Simulation summary

[r2SCAN] BeK2Cs2Sb2 in R-3m (remark: doubtful): hole effective mass (harmonic mean over directions) = 1.436 mₑ
[TPSS] AlZnPSe in R3m: hole effective mass (harmonic mean over directions) = 0.321 mₑ
[optB88-vdW] KSnBrI2 in P21/m: hole effective mass (harmonic mean over directions) = 1.121 mₑ, VRH shear modulus G = 7.39 GPa, Young's modulus E in the Hill approximation = 18.84 GPa, ν (Hill average) = 0.275
[r2SCAN] LiAg3TiSeS3 in R3m: hole effective mass (harmonic mean over directions) = 0.669 mₑ, maximum phonon frequency at Γ (simulation cell) = 359.9 cm^-1
[r2SCAN+D3(BJ)] Sc3AsS2Se4 in Cm: hole effective mass (harmonic mean over directions) = 0.763 mₑ
[PBEsol] SrCaSeTe in R3m: hole effective mass (harmonic mean over directions) = 0.362 mₑ, VRH shear modulus G = 26.99 GPa, Young's modulus E in the Hill approximation = 66.90 GPa, elastic modulus C11 = 75.86 GPa, elastic modulus C12 = 22.56 GPa
[r2SCAN+SOC] AuAgCl6 in P312 (remark: doubtful: the gap is so narrow that the bands may be inverted): hole effective mass (harmonic mean over directions) = 0.884 mₑ
[HLE17] AuCNS in R3m: hole effective mass (harmonic mean over directions) = 0.758 mₑ
[PBEsol] SnZn2GeN4 in Pc: hole effective mass (harmonic mean over directions) = 0.322 mₑ, VRH shear modulus G = 80.08 GPa, Young's modulus E in the Hill approximation = 206.3 GPa, maximum phonon frequency at Γ (simulation cell) = 709.1 cm^-1, formation energy referenced to the Pna21 phases of ZnGeN2 and ZnSnN2 = 4.104 meV per atom, ν (Hill average) = 0.288
[LDA] SbSO3F in P21/m (remark: doubtful): hole effective mass (harmonic mean over directions) = 2.032 mₑ
[r2SCAN+D3(BJ)] W2TiO8 in P-3m1: hole effective mass (harmonic mean over directions) = 3.722 mₑ
[r2SCAN-L] KCs3S2 in P-4m2: hole effective mass (harmonic mean over directions) = 2.344 mₑ
[r2SCAN+D3(BJ)-ATM] CuRbSe in I4/mmm: hole effective mass (harmonic mean over directions) = 2.595 mₑ
[r2SCAN] PtSO4 (platinum(II) sulfate) in I-4 (remark: doubtful): hole effective mass (harmonic mean over directions) = 2.463 mₑ
[LDA] CaLaAgS3 in P21/m: hole effective mass (harmonic mean over directions) = 0.789 mₑ
[PBEsol] ScInN2 in P4/nmm: hole effective mass (harmonic mean over directions) = 0.478 mₑ, VRH shear modulus G = 122.4 GPa, Young's modulus E in the Hill approximation = 303.6 GPa, elastic modulus C11 = 376.1 GPa, elastic modulus C12 = 79.27 GPa